Computed values

compound; method; remark; result
amorphous Ge–Sb–Te (34 at.% Ge, 36 at.% Sb and 30 at.% Te); r2SCAN+rVV10; "a learned potential made the glass; this method failed its lab check; its conductivities tend to be low"; "harmonic (Allen-Feldman) thermal conductivity at 100 K 0.156 W/(m·K); harmonic (Allen-Feldman) thermal conductivity at 150 K 0.163 W/(m·K); harmonic (Allen-Feldman) thermal conductivity at 200 K 0.165 W/(m·K); harmonic (Allen-Feldman) thermal conductivity at 250 K 0.166 W/(m·K); harmonic (Allen-Feldman) thermal conductivity at 400 K 0.168 W/(m·K); harmonic (Allen-Feldman) thermal conductivity at 500 K 0.168 W/(m·K)"
amorphous Ge30Sb16As8Te46; DFT (r2SCAN); a learned potential made the glass; static k value 33.097
amorphous Hf58Si24La18 oxide; r2SCAN+rVV10; a learned potential made the glass; "mean Born effective charge of hafnium 4.83 e; mean Born effective charge of lanthanum 4.19 e; mean Born effective charge of oxygen -2.30 e; mean Born effective charge of silicon 3.44 e"
amorphous In28Zn28Ga26Al18 oxide; r2SCAN+rVV10; a learned potential made the glass; "ρ 5.471 g/cm^3; Young's modulus (Y) 110.831 GPa; average cation CN 4.771; average bond length d_avg 1.990 Å; E_form -2.047 eV atom⁻¹"
amorphous Ge–As–Te (18 at.% Ge, 30 at.% As and 52 at.% Te); r2SCAN+rVV10; "a learned potential made the glass; this method failed its lab check; its conductivities tend to be low"; harmonic (Allen-Feldman) thermal conductivity at 600 K 0.129 W/(m·K)
an amorphous solid of 81.5% SiO2, 18.5% Na2O by moles; r2SCAN+rVV10; a learned potential made the glass; "harmonic heat capacity at 100 K 0.326 kJ/(kg K); harmonic heat capacity at 150 K 0.484 kJ/(kg K); harmonic heat capacity at 200 K 0.609 kJ/(kg K); harmonic heat capacity at 250 K 0.710 kJ/(kg K); harmonic heat capacity at room temperature 0.794 kJ/(kg K); harmonic heat capacity at 400 K 0.919 kJ/(kg K)"
amorphous AlLaYHfOx (Al:La:Y:Hf = 41:30:21:8); r2SCAN+rVV10; a learned potential made the glass; ρ 5.24 g/cm^3
amorphous titanium bismuth oxide (Bi/(Ti+Bi) = 0.12); r2SCAN+rVV10; a learned potential made the glass; "harmonic heat capacity at 500 K 0.662 kJ/(kg K); harmonic heat capacity at 600 K 0.686 kJ/(kg K)"